Calculated properties

MnSr2O4 [I4/mmm, No. 139] / LDA+U / maximum site-projected spin moment 2.919 μ_B [measured: ordered moment 2.42 μB (K2NiF4 type, for Mn, along c, neutron diffraction)]